Calculated properties

compound  symmetry  system  method  calculated max. energy gap near EF [eV]  calculated energy of the lowest unoccupied state relative to the highest occupied state [eV]
Ge2 Pb1 Se4 Sn1  Pm, monoclinic  biaxially strained by +2.25% in the ordered crystal's own (001) plane  r2SCAN+rVV10  0.835  0.835